Computed values

r2SCAN predicts that a Ga atom (bonded to 4 O; 3.71 Å from the defect) at interstitial H (charge +1; as a hydroxyl; nearest metals Zn at 2.2 Å, Ga at 2.3 Å, In at 2.4 Å, In at 2.6 Å and Zn at 2.7 Å) in amorphous InGaZnO4 (remark: not checked against measurements; a learned potential made the glass; without the cell's charged background, about 0.2 eV higher per unit of positive charge; with the core hole its sign may differ) has an initial-state Ga 1s core-level binding energy shift relative to the Ga average in the defect-free film of -0.18 eV and an initial-state ΔBE(Ga 1s) vs. the same atom without the defect of 0.11 eV.